Calculated properties

Crystal; Space group; Method; Result
C₂₄H₄₀N₂O₁₂; P1̄, #2; r²SCAN+rVV10; "occupation n_2p per N atom 3.5; occupied N 2p band center relative to the valence band maximum -7.57 eV"
Ni₇(PO₄)₆; P1̄, #2; r²SCAN+U; "occupation n_3d per Ni atom 8.1; centre of gravity of the occupied Ni 3d states with respect to the Fermi energy -2.91 eV; occupation n_3p per P atom 1.0; centre of gravity of the occupied P 3p states with respect to the Fermi energy -5.44 eV; occupation n_2p per O atom 5.0; centre of gravity of the occupied O 2p states with respect to the Fermi energy -3.36 eV"
Cs₂ZrAg₂Po₄; C222, #21; r²SCAN+rVV10; "occupation n_5p per Cs atom 6.0; occupied Cs 5p band center relative to the valence band maximum -9.04 eV; occupation n_4d per Zr atom 3.0; occupied Zr 4d band center relative to the valence band maximum -1.92 eV; occupation n_4d per Ag atom 9.8; occupied Ag 4d band center relative to the valence band maximum -4.11 eV"
LaRh₁₂B₆; R3̄m, #166; r²SCAN; "occupation n_2p per B atom 2.4; centre of gravity of the occupied B 2p states with respect to the Fermi energy -4.46 eV"
LaFeCoSi₂; I4̄m2, #119; r²SCAN; "occupation n_5d per La atom 2.3; centre of gravity of the occupied La 5d states with respect to the Fermi energy -2.81 eV; occupation n_4f per La atom 0.2; centre of gravity of the occupied La 4f states with respect to the Fermi energy -1.95 eV; occupation n_3d per Fe atom 7.0; centre of gravity of the occupied Fe 3d states with respect to the Fermi energy -1.93 eV"
PdTiSe2; C2/m; r²SCAN+rVV10; "occupation n_4d per Pd atom 9.3; occupied Pd 4d band center relative to the valence band maximum -2.22 eV; occupation n_3d per Ti atom 2.8; occupied Ti 3d band center relative to the valence band maximum -2.33 eV; occupation n_4p per Se atom 4.5; occupied Se 4p band center relative to the valence band maximum -3.30 eV"
CsAmCdPo₃; Cmcm, #63; r²SCAN+rVV10; "occupation n_4d per Cd atom 10; centre of gravity of the occupied Cd 4d states with respect to the Fermi energy -8.68 eV; occupation n_6p per Po atom 4.6; centre of gravity of the occupied Po 6p states with respect to the Fermi energy -1.75 eV"
Yb₃InC; Pm3̄m, #221; r²SCAN; "occupation n_5d per Yb atom 1.7; occupation n_4f per Yb atom 13.5; centre of gravity of the occupied Yb 4f states with respect to the Fermi energy -0.68 eV; occupation n_5s per In atom 1.0; centre of gravity of the occupied In 5s states with respect to the Fermi energy -5.29 eV; occupation n_5p per In atom 2.2"
L12-ordered CuAu₃; -; r²SCAN; "occupation n_3d per Cu atom 9.8; centre of gravity of the occupied Cu 3d states with respect to the Fermi energy -2.30 eV; occupation n_5d per Au atom 9.7; centre of gravity of the occupied Au 5d states with respect to the Fermi energy -4.65 eV"
ScRh₃Sb₂; C2/m, #12; r²SCAN; "occupation n_5p per Sb atom 3.4; centre of gravity of the occupied Sb 5p states with respect to the Fermi energy -4.41 eV"
SrNb₂O₆; P6₃/mcm, #193; r²SCAN; "occupation n_4d per Nb atom 2.5; occupied Nb 4d band center relative to the valence band maximum -3.36 eV; occupation n_2p per O atom 4.9; occupied O 2p band center relative to the valence band maximum -1.79 eV"
La₂RhPt₇Ge; Amm2, #38; r²SCAN; "occupation n_5d per La atom 2.0; centre of gravity of the occupied La 5d states with respect to the Fermi energy -3.18 eV; occupation n_4f per La atom 0.2; centre of gravity of the occupied La 4f states with respect to the Fermi energy -2.14 eV; occupation n_4d per Rh atom 8.4; centre of gravity of the occupied Rh 4d states with respect to the Fermi energy -1.89 eV"
BaNiIr₂; R3̄m, #166; r²SCAN; "occupation n_5p per Ba atom 6.0; centre of gravity of the occupied Ba 5p states with respect to the Fermi energy -13.45 eV; occupation n_3d per Ni atom 8.8; centre of gravity of the occupied Ni 3d states with respect to the Fermi energy -1.77 eV; occupation n_5d per Ir atom 8.1; centre of gravity of the occupied Ir 5d states with respect to the Fermi energy -2.96 eV"
YInTe₂; R3̄m, #166; r²SCAN+rVV10; "occupation n_5p per Te atom 4.5; centre of gravity of the occupied Te 5p states with respect to the Fermi energy -3.55 eV"
LaYBiO₂; I4mm, #107; r²SCAN; "occupation n_6s per Bi atom 1.8; centre of gravity of the occupied Bi 6s states with respect to the Fermi energy -10.46 eV; occupation n_6p per Bi atom 3.7; centre of gravity of the occupied Bi 6p states with respect to the Fermi energy -1.78 eV; occupation n_2p per O atom 4.8; centre of gravity of the occupied O 2p states with respect to the Fermi energy -4.53 eV"
Na₂CeScCl₈; P2/m, #10; r²SCAN+U; "occupation n_5d per Ce atom 1.5; occupation n_4f per Ce atom 1.2; occupied Ce 4f band center relative to the valence band maximum -0.19 eV; occupation n_3d per Sc atom 1.4; occupation n_3p per Cl atom 5.5; occupied Cl 3p band center relative to the valence band maximum -2.88 eV"
Sc5Ag4Ga; P4/mmm; r²SCAN; "occupation n_4p per Ga atom 2.6; centre of gravity of the occupied Ga 4p states with respect to the Fermi energy -2.41 eV"
CsRbVSe₃; C2/m, #12; r²SCAN+rVV10; "occupation n_4p per Se atom 4.8; occupied Se 4p band center relative to the valence band maximum -2.34 eV"
Ac₃Ga₅SnO₁₄; P321, #150; r²SCAN; "occupation n_5f per Ac atom 0.4; occupied Ac 5f band center relative to the valence band maximum -1.83 eV; occupation n_5s per Sn atom 0.6; occupied Sn 5s band center relative to the valence band maximum -5.76 eV; occupation n_5p per Sn atom 0.9; occupied Sn 5p band center relative to the valence band maximum -3.15 eV"
ZrNiCuIn; F4̄3m, #216; r²SCAN; "occupation n_4d per Zr atom 3.3; centre of gravity of the occupied Zr 4d states with respect to the Fermi energy -2.37 eV; occupation n_3d per Ni atom 8.9; centre of gravity of the occupied Ni 3d states with respect to the Fermi energy -1.74 eV; occupation n_3d per Cu atom 9.7; centre of gravity of the occupied Cu 3d states with respect to the Fermi energy -3.38 eV"
C₁₇H₁₅BrO₂S; P1̄, #2; r²SCAN+rVV10; "occupation n_3p per S atom 2.7; occupied S 3p band center relative to the valence band maximum -5.37 eV; occupation n_4p per Br atom 5.0; occupied Br 4p band center relative to the valence band maximum -2.59 eV"
Ba6PtIn2; P21/c; r²SCAN; "occupation n_5p per In atom 3.3; centre of gravity of the occupied In 5p states with respect to the Fermi energy -0.74 eV"
Rb₂CaPu₃O₁₂; P1̄, #2; r²SCAN+U; "occupation n_2p per O atom 4.5; occupied O 2p band center relative to the valence band maximum -2.49 eV"
C₁₄H₈N₂; C2/c, #15; r²SCAN+rVV10; "occupation n_2p per C atom 2.8; occupied C 2p band center relative to the valence band maximum -4.71 eV; occupation n_1s per H atom 0.7; occupied H 1s band center relative to the valence band maximum -5.65 eV; occupation n_2p per N atom 3.5; occupied N 2p band center relative to the valence band maximum -3.18 eV"